DFT results

Bi3SbSe3Te3 (R3m) / optPBE-vdW / hole mass (harmonic mean over directions): 0.304 m_e